Computed values

Crystal; Symmetry; Theory; Result
HfPtCuIn; F-43m; WC; "mean density of states in a window of roughly ±0.2 eV centred on EF 0.372 states/eV per atom; mean carrier speed at the Fermi energy 4.695 10⁵ m/s"
In4NPAs2; P-42m; mBEEF; mean density of states in a window of roughly ±0.2 eV centred on EF 0.052 states/eV per atom